crystal  case  method  remark  electronic energy difference (triplet minus singlet) [eV]
gaseous Ni(dmae)2  name: bis(2-dimethylaminoethoxo)nickel  ωB97M-V//ωB97X-D3(BJ)  -  0.15
gaseous AlMe2(AsH3)⁻  singlet, in loosely held pieces, anion of: (arsine)dimethylaluminium  PBE0-D3(BJ)//ωB97X-D3(BJ)  another form is lower in this method  0.19
gaseous RhCp(NCMe)  name: (acetonitrile)(cyclopentadienyl)rhodium  B2GP-PLYP-D3(BJ)//ωB97X-D3(BJ)  -  0.70